First-principles data

Compound; Symmetry; Case; Method; Remark; Mean outward shift of the defect site's first shell of neighbours [Å]; Largest shift of a host atom [Å]
monoclinic RuCu5; C2/m; neutral copper monovacancy (next to 12 Cu), periodic cell with 30 atoms; DFT-r2SCAN; -; -0.017; 0.051
LaHf2Pd9; P4/mmm; neutral Hf-on-Pd antisite (site 3 of 4), 24-atom cell; DFT-r2SCAN; -; 0.022; 0.054
Mg2CdZnO4; Cm; neutral O vacancy (next to 2 Cd, 1 Mg and 1 Zn), 32-atom cell; DFT-r2SCAN; -; -0.116; 0.346
monoclinic Sn5GeSe6; C2/m; neutral tin on the selenium site (site 1 of 2), periodic cell with 36 atoms; DFT-r2SCAN; doubtful: the cell's symmetry or starting geometry may have kept it from a lower structure; -0.012; 0.282
tetragonal CrFe2Ni9; P4/mmm; neutral chromium monovacancy, periodic cell with 48 atoms; DFT-r2SCAN; -; -0.045; 0.051
tetragonal La2Cu3AuAs4; P-4m2; neutral lanthanum monovacancy, periodic cell with 40 atoms; DFT-PBEsol; -; -0.030; 0.168
NbWMo6; P4/mmm; neutral W-on-Mo antisite (site 1 of 3), 32-atom cell; DFT-r2SCAN; -; 0.002; 0.002
monoclinic Ga7As6Sb; Cm; neutral arsenic monovacancy (site 6 of 6), periodic cell with 42 atoms; DFT-r2SCAN; -; -0.238; 0.621